DFT results

Compound & Symmetry & Case & Functional & Result \\
\hline
YAuZn & Pnma, #62 & - & DFT (r2SCAN) & DOS within ~0.4 eV of E$_{F}$ 0.605 states/eV per atom \\
NiTi & P$\bar{3}$, #147 & [0001] axis strained uniaxially by -0.5% & DFT-PBEsol & DOS within ~0.4 eV of E$_{F}$ 1.192 states/eV per atom; E$_{strained}$ − E$_{unstrained}$ 0.083 meV atom⁻¹; applied uniaxial stress (σ > 0 for tension) -0.494 GPa \\
Ta$_{3}$Si$_{5}$C$_{8}$ & P3m1, #156 & - & hybrid DFT (HSE06) & DOS within ~0.4 eV of E$_{F}$ 0.219 states/eV per atom \\
Ni$_{2}$Cu$_{4}$Al$_{9}$ & P$\bar{3}$m1, #164 & - & WC & DOS within ~0.4 eV of E$_{F}$ 0.238 states/eV per atom \\
Al$_{5}$GaAs$_{5}$Se & P1, #1 & - & hybrid DFT (HSE06) & DOS within ~0.4 eV of E$_{F}$ 0.243 states/eV per atom \\
CrPt$_{3}$S$_{8}$ & C2/m, #12 & - & r2SCAN+rVV10 & DOS within ~0.4 eV of E$_{F}$ 0.233 states/eV per atom; degree of spin polarisation around E$_{F}$ 16.89 %; maximum local spin moment 2.886 μ_B \\
Au$_{4}$MnNiGe$_{2}$S$_{8}$ & Amm2, #38 & - & TM & DOS within ~0.4 eV of E$_{F}$ 0.376 states/eV per atom; degree of spin polarisation around E$_{F}$ 8.45 %; maximum local spin moment 4.119 μ_B \\
CoCu4Al7 & Cmm2 & - & SG4 & DOS within ~0.4 eV of E$_{F}$ 0.404 states/eV per atom \\